{"compound": "LiCuO2", "space_group": "P21/c", "method": "r2SCAN+U, harmonic", "mean phonon frequency by r2SCAN+U [cm⁻¹]": 371, "zero-point energy by r2SCAN+U [meV per atom]": 69.0, "top of the phonon spectrum by r2SCAN+U [cm⁻¹]": 701, "harmonic heat capacity per volume at 298 K by r2SCAN+U [MJ/(m³·K)]": 3.50}